F4H3NO2 (space group P1, triclinic) was studied in rev-vdW-DF2, where its crystallographic density Dx equals 1.84 g/cm^3 and its decomposition energy (negative if stable) equals 3 meV atom⁻¹. Within r2SCAN, GaLi2Mg (space group F-43m, cubic) is found to have a crystallographic density Dx of 2.62 g/cm^3, a decomposition energy (negative if stable) of 8 meV atom⁻¹, an energy of cohesion of 2.18 eV/atom and a N(EF) of 0.28 per eV per atom. Pt3Sc2Ti (space group Cmmm, orthorhombic) was studied in r2SCAN, where its crystallographic density Dx equals 11.58 g/cm^3, its energy of cohesion equals 6.11 eV/atom and its N(EF) equals 0.625 per eV per atom. Within PBE, B4NbW2 (space group Immm, orthorhombic) is found to have a crystallographic density Dx of 12.01 g/cm^3, a decomposition energy (negative if stable) of 4 meV atom⁻¹, an energy of cohesion of 7.49 eV/atom and a N(EF) of 0.33 per eV per atom. Within r2SCAN, CIr4Os5 (space group P-6m2, hexagonal) is found to have a crystallographic density Dx of 21.64 g/cm^3, an energy of cohesion of 7.51 eV/atom and a N(EF) of 0.729 per eV per atom. Within r2SCAN+rVV10, AcCa2Cu3O6 (space group C2/m, monoclinic) is found to have a crystallographic density Dx of 6.54 g/cm^3, an energy of cohesion of 5.31 eV/atom and a N(EF) of 0.14 per eV per atom. Within r2SCAN+D4, GaB2F7 (space group P1) is found to have a crystallographic density Dx of 2.75 g/cm^3. Hg2Nb2O7 (space group P41212, tetragonal) was studied in r2SCAN, where its crystallographic density Dx equals 8.05 g/cm^3, its decomposition energy (negative if stable) equals -12 meV atom⁻¹ and its energy of cohesion equals 5.07 eV/atom. Al2Pd (space group Fm-3m, cubic) was studied in PBE, where its crystallographic density Dx equals 5.07 g/cm^3, its decomposition energy (negative if stable) equals 38 meV atom⁻¹, its energy of cohesion equals 4.13 eV/atom and its N(EF) equals 0.39 per eV per atom. Within r2SCAN+rVV10, Ag2BGaSe4 (space group I-4, tetragonal) is found to have a crystallographic density Dx of 5.87 g/cm^3, a decomposition energy (negative if stable) of 24 meV atom⁻¹ and an energy of cohesion of 3.63 eV/atom. Cl3H4N (space group R3m, rhombohedral) was studied in optB86b-vdW, where its crystallographic density Dx equals 1.90 g/cm^3 and its decomposition energy (negative if stable) equals 19 meV atom⁻¹. Be7NbO9F (space group C2) was studied in r2SCAN, where its crystallographic density Dx equals 3.65 g/cm^3, its decomposition energy (negative if stable) equals 23 meV atom⁻¹ and its energy of cohesion equals 6.29 eV/atom. Within r2SCAN, Li2Mo2O7 (space group C2/m, monoclinic) is found to have a crystallographic density Dx of 3.68 g/cm^3, a decomposition energy (negative if stable) of 28 meV atom⁻¹ and an energy of cohesion of 5.32 eV/atom. B2CaO6Sn (space group R-3, rhombohedral) was studied in r2SCAN, where its crystallographic density Dx equals 4.17 g/cm^3, its decomposition energy (negative if stable) equals -16 meV atom⁻¹ and its energy of cohesion equals 6.11 eV/atom. Experimentally, it has a density of 4.2 g/cm³ (nordenskiöldine). Within r2SCAN, B1 ClLi is found to have a crystallographic density Dx of 2.11 g/cm^3, a decomposition energy (negative if stable) of -2017 meV atom⁻¹ and an energy of cohesion of 3.51 eV/atom. As measured, it has a density of 2.0753 g/cm³ (NaCl structure, 295 K) and a cohesive energy of 689.66 kJ/mol (standard enthalpy of atomisation at 298 K). Within r2SCAN, LaO4Pa (space group R-3m, rhombohedral) is found to have a crystallographic density Dx of 8.48 g/cm^3 and an energy of cohesion of 7.60 eV/atom. Au2P3 (space group C2/m, monoclinic) was studied in r2SCAN+rVV10, where its crystallographic density Dx equals 8.54 g/cm^3, its decomposition energy (negative if stable) equals -56 meV atom⁻¹, its energy of cohesion equals 3.80 eV/atom and its N(EF) equals 0.02 per eV per atom. Within r2SCAN+rVV10, cubic BaO3Sn is found to have a crystallographic density Dx of 7.23 g/cm^3, a decomposition energy (negative if stable) of -41 meV atom⁻¹ and an energy of cohesion of 5.41 eV/atom. When it is measured, the density is 7.24 g/cm³. Within r2SCAN+rVV10, CaSe4Y2 (space group Cmmm, orthorhombic) is found to have a crystallographic density Dx of 4.67 g/cm^3 and an energy of cohesion of 5.22 eV/atom. Measurements on CaSe4Y2 (Yb3Se4 type) find a density of 4.47 g/cm³ (X-ray). Within r2SCAN+rVV10, monoclinic LiO2Y is found to have a crystallographic density Dx of 4.13 g/cm^3, a decomposition energy (negative if stable) of 20 meV atom⁻¹ and an energy of cohesion of 6.11 eV/atom. Experiment gives LiO2Y (phase not stated) a density of 4.12 g/cm³. Within rev-vdW-DF2, Al2CdTe4 (space group P-3m1, trigonal) is found to have a crystallographic density Dx of 5.02 g/cm^3 and a decomposition energy (negative if stable) of 95 meV atom⁻¹. In the lab, Al2CdTe4 (defect chalcopyrite, I-4) shows a density of 5.1 g/cm³ (structure assignment uncertain). Within r2SCAN, NaS7SiY3 (space group P63, hexagonal) is found to have a crystallographic density Dx of 3.66 g/cm^3, a decomposition energy (negative if stable) of 60 meV atom⁻¹ and an energy of cohesion of 5.09 eV/atom. In the lab, it shows a density of 3.821 g/cm³ (hexagonal, single crystal, X-ray density). Within PBE, AlIrLi2 (space group Fm-3m, cubic) is found to have a crystallographic density Dx of 7.61 g/cm^3, a decomposition energy (negative if stable) of 255 meV atom⁻¹, an energy of cohesion of 3.71 eV/atom and a N(EF) of 0.28 per eV per atom. NaHgBi2 (space group P4/mmm) was studied in r2SCAN+rVV10, where its crystallographic density Dx equals 9.53 g/cm^3, its decomposition energy (negative if stable) equals 68 meV atom⁻¹, its energy of cohesion equals 1.88 eV/atom and its N(EF) equals 0.51 per eV per atom. KI3Cl2 (space group P21/m) was studied in r2SCAN+rVV10, where its crystallographic density Dx equals 3.73 g/cm^3 and its energy of cohesion equals 2.17 eV/atom. B3Bi2N3Te4 (space group P321, trigonal) was studied in r2SCAN+D4, where its crystallographic density Dx equals 5.87 g/cm^3 and its decomposition energy (negative if stable) equals 82 meV atom⁻¹. NiPbSn3Sr (space group Cmcm, orthorhombic) was studied in PBE, where its crystallographic density Dx equals 7.56 g/cm^3, its decomposition energy (negative if stable) equals 39 meV atom⁻¹, its energy of cohesion equals 3.46 eV/atom and its N(EF) equals 0.50 per eV per atom. Within r2SCAN+rVV10, Br4SrZn (space group I41/a, tetragonal) is found to have a crystallographic density Dx of 4.43 g/cm^3, a decomposition energy (negative if stable) of 13 meV atom⁻¹ and an energy of cohesion of 3.30 eV/atom. Within PBE, Nb2Pd2Zn (space group I4/mmm, tetragonal) is found to have a crystallographic density Dx of 9.64 g/cm^3, a decomposition energy (negative if stable) of -14 meV atom⁻¹, an energy of cohesion of 4.88 eV/atom and a N(EF) of 0.50 per eV per atom. Within r2SCAN+rVV10, Al2Ge2Te5 (space group P-3m1, trigonal) is found to have a crystallographic density Dx of 5.13 g/cm^3, a decomposition energy (negative if stable) of 56 meV atom⁻¹ and an energy of cohesion of 3.39 eV/atom. Within r2SCAN+rVV10, Na3DyCl6 (space group P21/c) is found to have a crystallographic density Dx of 3.04 g/cm^3 and a decomposition energy (negative if stable) of 7 meV atom⁻¹. Within r2SCAN, AsCa5Cl7 (space group R-3m, rhombohedral) is found to have a crystallographic density Dx of 2.28 g/cm^3, a decomposition energy (negative if stable) of 18 meV atom⁻¹ and an energy of cohesion of 4.22 eV/atom.